With PBEsol, we obtain for the (001) surface plane of dinickel boride (Ni₂B) in Pnma (12.5 Å thin film) a DOS near E_F (about ±0.2 eV) of 0.598 states/eV per atom.
Calculations on the (101̄0) surface plane of SnPtMg in P6̄2m (10.7 Å thin film) with r²SCAN+D3(BJ) yield a DOS near E_F (about ±0.2 eV) of 0.345 states/eV per atom.
Calculations on the (010) surface plane of Zn₅Co₂La in Immm (7.2 Å thin film) with r²SCAN+rVV10 (remark: doubtful) yield a DOS near E_F (about ±0.2 eV) of 0.566 states/eV per atom.
With MS1, we obtain for the (11-20) surface of BaSrAg2Zn2 in P-3m1 (9.2 Å film) (remark: doubtful) a DOS near E_F (about ±0.2 eV) of 0.495 states/eV per atom.
Calculations on a (101) film of Ta5Nb2 (about 10 Å thick ({710} on the underlying cubic axes), with V for the outermost Ta) with r²SCAN yield a DOS near E_F (about ±0.2 eV) of 1.032 states/eV per atom.
Calculations on Al₃GaLa in I4mm with BEEF-vdW yield a DOS near E_F (about ±0.2 eV) of 0.522 states/eV per atom.
With PBEsol, we obtain for the (010) surface plane of PdSr₃P₄ in Immm (13.6 Å thin film) a DOS near E_F (about ±0.2 eV) of 0.396 states/eV per atom.
Calculations on the (110) surface plane of VNb₄C₅ in C2/m (11.8 Å thin film) with r²SCAN+SOC yield a DOS near E_F (about ±0.2 eV) of 0.335 states/eV per atom.
Calculations on the (001) surface plane of In₆Rh₅ in Immm (6.8 Å thin film) with HSE06 yield a DOS near E_F (about ±0.2 eV) of 0.360 states/eV per atom.
Calculations on the (001) surface of Hf3TiIn in Cmcm (6.5 Å film) with PBEsol yield a DOS near E_F (about ±0.2 eV) of 1.156 states/eV per atom.
Calculations on the (100) surface plane of Zn₅Pd₂Ir in I4/mmm (7.8 Å thin film) with PBEsol (remark: doubtful) yield a DOS near E_F (about ±0.2 eV) of 0.446 states/eV per atom.
Calculations on the (100) surface plane of NiRuSi in Pnma (8.2 Å thin film) with v2-sregTM yield a DOS near E_F (about ±0.2 eV) of 1.032 states/eV per atom.